[rev-vdW-DF2] pristine Nb(110), ordered monolayer of the phosphonic acid C8H19O3P (R-PO(OH)2 → RPO3H* + ½ H2, R = octyl), 3.72 molecules per nm², 2 per cell (remark: this kind of calculation missed its lab check; such changes were mostly too negative): change in work function on coating = -2.00 eV
[LAK on r²SCAN geometries] InAlP₂ (P-4m2) with 1.56% Se substitution for P (3.4×10²⁰ cm⁻³), ordered alloy, periodic array of neutral dopants, at the undoped r2SCAN lattice, no spin-orbit coupling (remark: not checked against measurements): number of free electrons per dopant = 1
[optB86b-vdW on r²SCAN geometries] RuSi in Pm-3m, vacancy-mediated Os diffusion, on Ru's site, paired with a vacancy of Ru (remark: the same calculation in r2SCAN missed its lab check; sensitive to the numerical settings): activation energy of diffusion at a fixed vacancy concentration = 4.30 eV
[HISS] beta-Si₃N₄ in P6₃/m, vacancy–C complex (Vac(N)–C(Si)), on the N site with 3 Si neighbours at a mean 1.74 Å, net spin 1 μB at charge -2 and 0 μB at charge -3, in a metastable form at charge -3 (remark: the same atoms are lower as another defect; such values missed their lab check): emission width at 0 K (hole capture at charge -3) = 0.58 eV
[r²SCAN ΔSCF on r²SCAN+rVV10 geometries] Si0.5Ge0.5(100)-(2×1), with one H on each dimer atom, Al atom (in C6H18AlN3; bonded to 3 N, and to Ge of the surface) of reacted Al(NMe2)3 (inserted into a surface Ge-Si bond), coverage 0.82 per nm² (remark: its lab check passed, but had no case like this; one random arrangement of the alloy; its calibration, in a metal, may not carry over; other products may be lower): core-level Al 2p3/2 binding energy (from the vacuum level of the adsorbate-free surface, calibrated to one measured line) = 77.67 eV
[r²SCAN] amorphous In-Ga-Zn oxide (In:Ga:Zn = 1:3:2), O atom (bonded to 2 In, 1 Ga and 1 Zn; 2.84 Å from the defect) at interstitial H (charge -1; as a hydroxyl; nearest metals Zn at 2.3 Å, Zn at 2.4 Å, Ga at 2.6 Å, In at 2.6 Å and In at 3.0 Å) (remark: such values missed their lab check; a learned potential made the glass; metals trap two of the electrons, and in HSE06 such forms are almost never as stable as charge +1): quadrupole coupling C_Q of ¹⁷O = 2.95 MHz, field-gradient asymmetry η = 0.72
[r²SCAN with half a core hole] amorphous In-Ga-Zn oxide (In:Ga:Zn = 1:4:1), O atom (neighbours Ga at 1.84 Å (which has 4 O), Ga at 1.87 Å (4 O), Ga at 2.04 Å (6 O)), defect-free, quenched sample 3, 1 eV broadening, energy scale calibrated to ZnO's measured peak (remark: not checked against measurements; a learned potential made the glass): peak cross-section of the O K-edge absorption (1st of 2 peaks) = 1.35 Mb, peak cross-section of the O K-edge absorption (2nd of 2 peaks) = 1.02 Mb
[LAK on r²SCAN geometries] 1.3×10²¹ cm⁻³ Cd-doped SiC (polytype 4H, P63mc, Si-site dopant fraction 2.78%), periodic array of neutral dopants, site beside 4 C (hexagonal), at the undoped r2SCAN lattice, site symmetry 3m, no spin-orbit coupling (remark: not checked against measurements; another form is close in energy, and other methods may prefer it; the valence band edge is ill-defined): calculated mean energy of the lowest minority-spin impurity band in the gap (above the valence band edge) = 0.24 eV, calculated bottom of the lowest minority-spin impurity band in the gap (above the valence band edge) = -0.04 eV, calculated top of the lowest minority-spin impurity band in the gap (above the valence band edge) = 0.44 eV, filling of the lowest minority-spin impurity band in the gap = 97 %, share on Cd of the lowest minority-spin impurity band in the gap = 20 %, share on Cd's neighbors of the lowest minority-spin impurity band in the gap = 40 %
[HSE06 (partly with r²SCAN force constants) + T-matrix and Boltzmann transport] alpha-Ga₂O₃ in R-3c, O-site S, neutral, averaged over directions (remark: the same calculation in r2SCAN missed its lab check): threshold defect concentration (lowering the lattice thermal conductivity at 300 K by 10%) = 9.5e+19 cm⁻³
[PBEsol on HSE06 geometries] alpha-Al2O3 in R-3c, Os on Al's site, charge 0, spin 1/2, about C3 symmetry, nucleus: Os with 6 O at 2.02 to 2.04 Å, part of the defect and with the most spin (remark: transition-metal guests' couplings missed their lab check; much of the isotropic part may be the PAW potential's error; the PAW potential made test molecules' isotropic parts too large; the orbital term is left out, and may be large; the isotropic part lacks core polarization): isotropic ¹⁸⁹Os hyperfine coupling a = -182 MHz
[r²SCAN-D4//ωB97X-D3(BJ)] gas-phase ligand exchange Pt(acac)2 + SiH(CH3)3 → PtH(acac) + Si(CH3)3(OC(CH3)(CHC(CH3)(O))), acac: acetylacetonate (remark: not checked against measurements): reaction enthalpy at 298 K = 133.2 kJ/mol
[binary-encounter-Bethe (BEB) theory on G0W0 levels//ωB97X-D3(BJ)] gaseous SiH3(OMe), name: methoxysilane (remark: not checked against measurements): total electron-impact ionization cross section at 100 eV = 8.62 Å², total electron-impact ionization cross section at 200 eV = 6.85 Å², total electron-impact ionization cross section at 500 eV = 4.01 Å², total electron-impact ionization cross section at 1000 eV = 2.43 Å²
[r²SCAN] Ta₅N₆ in P6₃/mcm, bound C–vacancy pair, with the vacancy on the Ta site,, the lowest of the inequivalent Ta sites, C next to 1 N, host N/Ta displaced off the lattice sites (remark: the real crystal is probably full of vacancies, unlike this ideal one): vibrational energy ħω of C in the fixed host (lowest of three modes) = 67 meV, vibrational energy ħω of C in the fixed host (middle of three modes) = 89 meV, vibrational energy ħω of C in the fixed host (highest of three modes) = 124 meV
[DFT-LDA] layered hexagonal ZnO, held flat, with Sn substituted on 4.17% of cation sites and 4.17% of cation sites left vacant for charge compensation, stress-free, one quasi-random Zn44Sn2O48 cell (remark: not checked against measurements): lattice constant a = 3.378 Å, lattice constant c = 4.448 Å
[HISS] hexagonal La₂O₃, La-site Cu, net spin 0 μB at charge 0 and 1 μB at charge -1 (remark: it has rearranged away from the named sites): mass-weighted displacement ΔQ between the charge states (0/-1) = 2.56 amu^½ Å, largest displacement of an atom between the charge states (0/-1) = 0.29 Å
[HSE06 (relaxed in HSE06)] interstitial H in amorphous In-Si oxide (In:Si = 14:1), Fermi level at the conduction band minimum, against ½H2 (remark: a learned potential made the glass; not checked against measurements): standard deviation over sites of the formation energy (charge +1) = 0.16 eV, standard deviation over sites of the formation energy (charge -1, counting only the hydride at -1) = 0.30 eV